Calculated properties

a-InGaZnO (In:Ga:Zn = 2:1:3), O atom (neighbours Ga at 1.85 Å (which has 4 O), Zn at 2.08 Å (4 O), Zn at 2.15 Å (4 O), In at 2.17 Å (6 O); 2.29 Å from the defect) at an O vacancy holding one H (charge +1; as H on metal; the missing O was bonded to 1 Ga and 2 Zn; nearest metals Ga at 1.8 Å, Zn at 1.9 Å, Zn at 2.1 Å, Zn at 2.9 Å and Ga at 3.3 Å) by r2SCAN ΔSCF (remark: not checked against measurements; a learned potential made the glass; without the cell's charged background, about 0.2 eV higher per unit of positive charge) => EB(O 1s) − ⟨EB(O 1s, defect-free film)⟩ 0.19 eV
a bilayer of SnSSe (Se-Sn-S from the bottom) on GaSe midway between AbbA BcA and AbbA CaB stacking, sites lettered from the bottom, anions in capitals, strained to a common lattice by r2SCAN+rVV10 (remark: not checked against measurements) => total-energy difference E_tot − E_tot(AbbA BcA) 15.51 meV per unit cell, interlayer gap Δz between the interfacial atomic planes 3.375 Å, out-of-plane potential difference (top minus bottom, in vacuum) -336.1 mV
a-InGaZnO (In:Ga:Zn = 1:3:6), Zn atom (bonded to 4 O; to 5 O without the defect; 2.27 Å from the defect) at an O vacancy (charge +2; the missing O was bonded to 1 In, 1 Ga and 2 Zn; nearest metals Ga at 2.2 Å, Zn at 2.2 Å, Zn at 2.3 Å, In at 2.5 Å and Zn at 2.9 Å) by LAK on r2SCAN geometries (remark: such values missed their lab check; a learned potential made the glass) => ⁶⁷Zn C_Q 34.5 MHz
3/4-ML Cl-covered GaN(0001) (ML = one Cl per top Ga), ligand transfer Cl* + Hacac → acac* + HCl, which hands acac to a top Ga atom (originally bonded to 3 N and 2 Cl), surface area of 1.05 nm² per cell by HSE06-D3(BJ)//r2SCAN+rVV10 (remark: not checked against measurements; other bonds change too; the polar slab has an unscreened field) => ΔEr from isolated reactants to desorbed products -0.01 eV, reaction energy from the separated reactants to the adsorbed products, before desorption 0.16 eV
gaseous GeMeCl3, name: trichloro(methyl)germane by binary-encounter-Bethe (BEB) theory on G0W0 levels//ωB97X-D3(BJ) (remark: not checked against measurements) => position of the maximum in the electron ionisation cross-section 68 eV
Ti substituting for Ru at the Σ7 (321)[-111] symmetric tilt grain boundary in CsCl-type RuAl, one solute atom per 1.00 nm² by PBEsol (remark: not checked against measurements) => minimum segregation energy over all sites, relative to a substitutional site in bulk RuAl (negative if bound) -0.67 eV
A-La2O3, Ge replacing La, charge -2, spin 1/2, about C1 symmetry, nucleus: La with 7 O at 2.33 to 3.15 Å, 3.71 Å from the atom with the most spin by PBEsol on HSE06 geometries (remark: this charge is never the stable one; the isotropic part lacks core polarization) => isotropic HFCC for lanthanum-139 18.6 MHz, b(¹³⁹La) (A∥ = a_iso + 2b) 4.10 MHz
stepped H-terminated 4H-SiC(0001) surface with bilayer-high steps, reaction AlCH3(g) + H* → AlH(CH3)* (insertion in a surface bond) at a surface C atom at a step's edge, A = 2.62 nm² per surface cell by ωB97M-V//r2SCAN+rVV10 with a CCSD(T) cluster correction (remark: not checked against measurements; a barrierless path may exist) => energy barrier measured from the adsorbed state 1.59 eV, ΔE‡ measured from the infinitely separated reactants 1.36 eV, reverse barrier 2.63 eV, overall energy barrier (largest rise from any state to a later one) 1.59 eV
a-InGaZnO (In:Ga:Zn = 1:4:1), In atom (bonded to 5 O; 3.60 Å from the defect) at an O vacancy (charge +2; the missing O was bonded to 3 Ga; nearest metals Ga at 1.7 Å, Ga at 2.3 Å, Ga at 2.3 Å, Ga at 3.4 Å and Ga at 3.6 Å) by HSE06 on r2SCAN geometries (remark: such values missed their lab check, which had only other elements; a learned potential made the glass; the sign means little, as η is near 1) => C_Q(¹¹⁵In) -205 MHz
β-Si3N4(0001) (NH2: 6.0 nm⁻², NH: 6.0 nm⁻²), band of the Si-N stretch of NH bonded to Hf and Si (one mode per cell) at the reacting site after the step N-H* + Hf(NMe2)4 → N-Hf(NMe2)3* + HNMe2, in-plane cell area of 1.5 nm² by rev-vdW-DF2 (remark: such values missed their lab check in r2SCAN+rVV10; the product may have lower forms) => harmonic normal-mode frequency 869 cm-1
interstitial H in amorphous In-Zn oxide (In:Zn = 2:1), mean over samples by HSE06 (relaxed in HSE06) + transition-state theory with r2SCAN prefactors (remark: a learned potential made the glass; the activation energy is too high, to judge by measurements) => log10 of the defect diffusion coefficient in cm²/s at 100 °C, with the Fermi level at the CBM and trapping at charge -1 -18.2, log10 of the defect diffusion coefficient in cm²/s at 200 °C, with the Fermi level at the CBM and trapping at charge -1 -14.7, log10 of the defect diffusion coefficient in cm²/s at 300 °C, with the Fermi level at the CBM and trapping at charge -1 -12.3
Rh(C2H4)2(acac) adsorbed on the (211) facet of rhodium precovered with 5.6 CH3 per square nanometre, 1.78 nm² cell, acac: acetylacetonate by optB88-vdW//rev-vdW-DF2 (remark: the same calculation in rev-vdW-DF2 missed its lab check on clean surfaces; it binds differently on the clean surface) => ΔΔE_ads vs. clean surface (positive = weaker binding) 1.70 eV
gas-phase dissociative electron attachment e⁻ + BH(tBu)2 → BH(tBu)⁻ + tBu by ωB97M-V//ωB97X-D3(BJ) (remark: not checked against measurements; a ground state's spin is unsure) => 0 K thermochemical threshold energy 3.74 eV
amorphous In-Ga-O with In:Ga = 1:2, O atom (bonded to 1 In and 2 Ga at 1.86 to 2.20 Å), pristine, quenched model 8 by HSE06 on r2SCAN geometries (remark: such values missed their lab check; a learned potential made the glass) => ¹⁷O quadrupolar coupling constant C_Q 3.08 MHz
CaMgSi2O6 glass, one Ar atom, at one cell's bottleneck, in a ring of 1 Ca, 2 Mg, 3 Si and 6 O atoms, centred 1.12 Å from the nearest atom of the undisturbed glass, closest contact Ar to O 2.60 Å by transition-state theory on r2SCAN+rVV10 (remark: not checked against measurements; a learned potential made the glass; bonds of the glass change; uncertain by an order of magnitude or more; a real film may be far more permeable) => base-10 logarithm of the gas permeability of that cell in mol/(m·s·Pa) at 25 °C in the dilute limit -49.4, base-10 logarithm of the gas permeability of that cell in mol/(m·s·Pa) at 200 °C in the dilute limit -36.4, base-10 logarithm of the gas permeability of that cell in mol/(m·s·Pa) at 400 °C in the dilute limit -29.8, base-10 logarithm of the gas permeability of that cell in mol/(m·s·Pa) at 900 °C in the dilute limit -23.1
amorphous In-Ga-Zn oxide (In:Ga:Zn = 2:3:1), O atom (of a hydroxyl; neighbours Ga at 1.89 Å (which has 4 O), Ga at 2.11 Å (5 O); H at 0.971 Å; 0.97 Å from the defect) at interstitial H (charge +1; as a hydroxyl; nearest metals Ga at 2.4 Å, Ga at 2.5 Å, Ga at 3.2 Å, Ga at 3.2 Å and In at 3.5 Å), 1 eV broadening, energy scale calibrated to ZnO's measured peak by r2SCAN with a full core hole (remark: not checked against measurements; a learned potential made the glass; includes a lasting rearrangement of the glass) => peak photoabsorption cross section in the single-peaked O K-edge spectrum 1.92 Mb
hydroxylated alpha-Al2O3 (0001) carrying 15.3 × 10¹⁴ bridging OH/cm², band of the bend of OH bonded to two Al (the highest in wavenumber of 4 such; 4 modes per cell) at the reacting site after the step O-H* + MoF6 → O-MoF5* + HF, in-plane cell area of 1.4 nm² by r2SCAN+rVV10 (remark: such values missed their lab check in r2SCAN+rVV10; the product may have lower forms) => position of the band's lowest-lying mode in the harmonic approximation 932 cm-1, max. harmonic freq. in the band 992 cm-1, harmonic vibrational wavenumber for light polarised along the surface normal 979 cm-1, harmonic wavenumber ν̃ probed by an in-plane electric field 962 cm-1
the reaction HCN* → CN* + H* on Ir(111) precovered with 6.8 CN per nm², 1.03 nm² cell by harmonic transition-state theory on r2SCAN+rVV10//rev-vdW-DF2 (remark: the same calculation in rev-vdW-DF2 missed its lab check on clean surfaces' barriers; the layer rearranges into a higher form than its reference, and a lower one may exist; the barrier may be too high, as the path starts above the reactants' lowest state; the search may have missed a lower arrangement of the layer) => log10 of the reverse rate constant in s⁻¹ at 300 °C, per site at unit coverages 7.4
Si•(Si₂Ge) dangling bond near the SiO2/Si0.5Ge0.5(001) interface with the Si0.5Ge0.5 held to the Si in-plane lattice, 0.8 Å into the Si0.5Ge0.5 from interface 2, total charge 0, reaction: Si-H + H2O → Si-OH + H2 by r2SCAN + harmonic transition-state theory (remark: one path at one site in one model; only H's modes are counted; no tunnelling; not checked against measurements) => kf,H/kf,D at 125 °C 4.3, kf,H/kf,D at 400 °C 2.7, ratio of reverse rate constants for H and D, kr(H)/kr(D), at 125 °C 2.3, ratio of reverse rate constants for H and D, kr(H)/kr(D), at 400 °C 2.1
surface reaction HfNF3_ads → HfNF2_ads + F_ads on HfN(100), Hf/N termination by rev-vdW-DF2 => Hf-F separation at the saddle point for the dissociating bond 3.72 Å, imaginary frequency of the transition state (magnitude, rigid slab) 78 cm-1, net atomic Bader charges summed over the adsorbate in the transition state -1.65 e, ZPE correction to the forward barrier -0.02 eV
post-reaction complex of the gas-phase protolysis TaH3Br2 + H2 → TaH4Br + HBr, S = 0 by ωB97X-D3(BJ) => r(Ta–Br) of the scissile bond 2.72 Å, bond order (Mayer) of the Ta–Br bond broken on going from reactants to products 0.43, internuclear distance R(H-H) of the bond that undergoes scission 2.79 Å, Mayer bond index of the scissile H–H bond 0.00, r(Ta–H) for the bond made in the reaction 1.77 Å, Ta-H Mayer bond order (bond formed by the reaction) 0.97
amorphous Al2O3 layer on a bixbyite-structured In2O3(001) substrate, O atom (bonded to 3 Al at 1.73 to 1.94 Å; 2.1 Å from the defect's centre; 2.4 Å into the amorphous Al2O3 from the interface) at an O vacancy (charge +2; 1.9 Å into the amorphous Al2O3 from the interface) in a stack by r2SCAN ΔSCF on HSE06 geometries (remark: atoms' shifts narrowly missed their lab check; one small model of the interface; includes a wider rearrangement of the stack) => O 1s binding energy shift with respect to the same atom without the defect 0.56 eV
AlN, Zn replacing Al neighboring O replacing N, charge +1, spin 1/2, about Cs symmetry, nucleus: Al with 4 N at 1.87 to 1.91 Å, 1.91 Å from the atom with the most spin, mean of 2 alike by DD-PBE0 on HSE06 geometries => quadrupole coupling constant CQ(²⁷Al) 4.60 MHz, atomic spin population (Voronoi partitioning) -0.004 electrons
α-quartz SiO2, As replacing Si neighboring Al replacing Si, μ_tot(q = 0) = 0 μB, μ_tot(q = -1) = 1 μB by HSE06 (remark: one charge is never the lowest (negative U)) => (-/0) thermodynamic transition level above the valence band edge 5.63 eV, (-/0) thermodynamic transition level below the conduction band edge 2.20 eV
gas-phase reaction between Nb(CH3)3Cl2 and OH yielding Nb(CH2)(CH3)2Cl2 and H2O by abstraction by ωB97X-D3(BJ) => doublet TS entropy relative to isolated reactants (T = 298 K, p = 1 bar) -124.7 J/(mol K), zero-point vibrational energy contribution to the enthalpy of activation from separated reactants along the doublet path -4.0 kJ mol⁻¹
a-InGaZnO (In:Ga:Zn = 1:1:2), O atom (bonded to 2 In, 1 Ga and 1 Zn; 2.91 Å from the defect) at an O vacancy (charge 0; the missing O was bonded to 1 Ga and 3 Zn; nearest metals Ga at 1.4 Å, Zn at 1.7 Å, Zn at 1.7 Å, Zn at 2.3 Å and Zn at 3.3 Å) by r²SCAN (remark: not checked against measurements; a learned potential made the glass; with the core hole its sign may differ) => initial-state O 1s core-level binding energy shift relative to the O average in the defect-free film -0.04 eV, initial-state O 1s core-level binding energy shift relative to the same atom in the defect-free structure -0.10 eV
amorphous Ga2O3, O atom (bonded to 3 Ga; 3.05 Å from the defect) at an O vacancy holding one H (charge -1; as H on metal; the missing O was bonded to 3 Ga; nearest metals Ga at 1.7 Å, Ga at 1.7 Å, Ga at 2.0 Å, Ga at 3.3 Å and Ga at 3.3 Å) by r²SCAN (remark: not checked against measurements; a learned potential made the glass; metals trap two of the electrons; without the cell's charged background, about 0.2 eV higher per unit of positive charge; with the core hole its sign may differ) => initial-state O 1s core-level binding energy shift relative to the O average in the defect-free film -0.65 eV, initial-state O 1s core-level binding energy shift relative to the same atom in the defect-free structure -0.44 eV
bare, unpassivated (-111) surface of the monoclinic polymorph of HfO2, O atom (bonded to C, and to Hf of the surface; O-C 1.29 Å, O-surface Hf 2.13 Å) of intact adsorbed CoCp(CO)2, 0.76 nm⁻² coverage by HSE06 ΔSCF on r2SCAN+rVV10 geometries (remark: not checked against measurements) => core-level O 1s binding-energy shift (relative to O bonded to C in gaseous CoCp(CO)2) -2.84 eV
the gas-phase ligand exchange MoI4 + SiH2Cl2 → MoHI3 + SiHCl2I by r2SCAN-D4//ωB97X-D3(BJ) (ωB97X-V for some structures) (remark: not checked against measurements) => activation enthalpy at 298 K relative to the separated reactants on the triplet surface 87.0 kJ mol⁻¹
amorphous In-Zn-O with In:Zn = 1:1, O atom (bonded to 2 In and 2 Zn at 1.92 to 2.27 Å) (the lower in coupling of 2 such), pristine, quenched model 7 by r²SCAN (remark: such values missed their lab check; a learned potential made the glass) => ¹⁷O quadrupolar coupling constant C_Q 1.82 MHz, EFG tensor asymmetry 0.34
rutile GeO2 (P42/mnm), Ag on Ge's site, net spin 2 μB at charge -1 and 1 μB at charge -2 by HSE06 (remark: such energies were too low in their lab check) => vertical photoionization energy for electron emission from charge state -2 1.65 eV, vertical PL energy, valence band hole captured by the defect at q = -2 2.12 eV
WC (P-6m2, No. 187), WC prototype, tensile loading in the [2-1-10] direction at fixed hydrostatic pressure P = 8 GPa, other stresses relaxed, stress and strain referenced to equilibrium at P by r²SCAN => volumetric strain at a tensile strain of 15% 7.5 %, volumetric strain at a tensile strain of 17.5% 8.6 %, volumetric strain at a tensile strain of 20% 9.6 %, volumetric strain at a tensile strain of 22.5% 10.1 %, volumetric strain at a tensile strain of 25% 10.3 %, volumetric strain at a tensile strain of 27.5% 10.4 %